Calculated properties

Calculations on an O atom (neighbours In at 2.15 Å (which has 5 O), In at 2.16 Å (6 O), In at 2.19 Å (4 O), In at 2.34 Å (6 O); 3.18 Å from the defect) at an O vacancy (charge +1; the missing O was bonded to 4 In; nearest metals In at 2.2 Å, In at 2.2 Å, In at 2.3 Å, In at 2.3 Å and In at 3.4 Å) in amorphous In-Ga-Zn oxide (In:Ga:Zn = 10:1:1) with LAK on r2SCAN geometries (remark: not checked against measurements; a learned potential made the glass; it may ionize in a larger cell; this form is never the stable one in HSE06) yield an A_iso(¹⁷O) of -45.7 MHz, a ¹⁷O HFC tensor principal value of least magnitude of -38.0 MHz, a ¹⁷O hyperfine principal value (intermediate in magnitude) of -38.3 MHz and a ¹⁷O hyperfine coupling Azz (largest-magnitude principal value) of -60.9 MHz.

With r2SCAN-D4//ωB97X-D3(BJ), we obtain for the gas-phase dissociative electron attachment e⁻ + BMe2(NSi2H6) → BMe(NSi2H6) + CH3⁻ (remark: not checked against measurements) a thermodynamic threshold energy at 0 K of 4.10 eV.

With LAK on r2SCAN geometries, we obtain for an O atom (bonded to 1 In, 1 Ga and 1 Zn; 2.99 Å from the defect) at interstitial H (charge +1; as a hydroxyl; nearest metals Zn at 2.5 Å, Zn at 2.6 Å, Zn at 2.6 Å, Zn at 2.9 Å and Zn at 3.0 Å) in non-crystalline In–Ga–Zn oxide with [In]:[Ga]:[Zn] = 1:1:2 (remark: such values missed their lab check; a learned potential made the glass; includes a lasting rearrangement of the glass) a nuclear quadrupole coupling constant C_Q of ¹⁷O of 4.71 MHz.

With ωB97M-V//ωB97X-D3(BJ), we obtain for the gas-phase dissociative electron attachment e⁻ + Si(nBu)Cl2 → SiCl2 + nBu⁻ (remark: not checked against measurements) a thermodynamic threshold energy at 0 K of 1.82 eV.

Calculations on gaseous RhCp(CO) (name: carbonyl(cyclopentadienyl)rhodium) with ωB97X-D3(BJ) (remark: a ground state's spin is unsure) yield a zero-point energy of 2.500 eV.

With CCSD(T)//ωB97X-D3(BJ), we obtain for gaseous NiCp (name: (cyclopentadienyl)nickel) a vertical ionisation energy (VIE) of 6.89 eV and an AIE of 6.93 eV.

Calculations on gaseous InCl2(OH2) (name: aquadichloroindium) with ωB97M-V//ωB97X-D3(BJ) (remark: not checked against measurements) yield a vertical ionisation energy (VIE) of 8.60 eV, an AIE of 7.24 eV, a vertical first electron affinity of 2.25 eV, an adiabatic electron affinity of 3.17 eV and a first VDE of the corresponding monoanion of 3.99 eV.

Calculations on wurtzite GaN with Mg on 4.17% of the cation sites and O on 4.17% of the anion sites (single-domain, fully relaxed Ga46Mg2N46O2 supercell, one special quasi-random structure) with r2SCAN (remark: not checked against measurements) yield an elastic constant C11 of 349 GPa, an elastic constant C12 of 130 GPa, an elastic constant C13 of 95 GPa, an elastic constant C33 of 380 GPa and an elastic constant C44 of 94 GPa.

With a collision-limit estimate on ωB97M-V//PBE0-D3(BJ), we obtain for the gas-phase reaction ZrCl4(PH3) → ZrCl4 + PH3 (remark: not checked against measurements) a log10 of the upper-bound first-order rate constant (s⁻¹) in the high-pressure limit at 200 °C of 12.6.

With HSE06, we obtain for Zr2Ni2In [P4/mbm] (r2SCAN structure) a resistivity–mean free path product for transport along a, constant-λ approximation of 31.2 ×10⁻¹⁶ Ω m², a ρ₀λ product along c (constant mean free path approximation) of 7.97 ×10⁻¹⁶ Ω m² and a ρλ (constant λ, from direction-averaged σ) of 15.8 ×10⁻¹⁶ Ω m².

With r2SCAN+rVV10, we obtain for a surface Mo atom (bonded to O and 10 Mo, and to O of the adsorbate; 1.1 Å below the adsorbate-free surface's top heavy atom; one of 4 alike) beside reacted H2O2 (split into 2 × OH (on Mo)) on Mo(110)-(2×1)-O (θ = 1/2, 3-fold hollow sites) (adsorbed at an areal density of 0.89/nm²) (remark: other products may be lower) an internuclear distance of the molybdenum-oxygen bond of 2.06 Å, a shortest Mo-Mo bond distance of 2.56 Å, a longest Mo-Mo bond distance of 3.25 Å and a Mo–O(ads) bond length of 2.25 Å.

Calculations on the reaction Ru(tmm)(CO)3* → Ru(CO)3* + tmm* on Ru(0001) precovered with 7.5 H per nm² (1.59 nm² cell, tmm: trimethylenemethane) with r2SCAN+rVV10//rev-vdW-DF2 (remark: the same calculation in rev-vdW-DF2 missed its lab check on clean surfaces' barriers; an adsorbed state may be short-lived; DFT didn't follow the whole path) yield a reaction barrier measured from the adsorbed reactant of 0.41 eV.